MgCd₂Se₃ in #186, (101̄0) face, film thickness 3.8 Å; PET-OMat-S+D3(BJ) (machine-learned potential); surface energy per unit area: 0.41 J m⁻²
HfZrO₄ in #7, (010) face, film thickness 15.1 Å; LDA; electron affinity (EA): 3.82 eV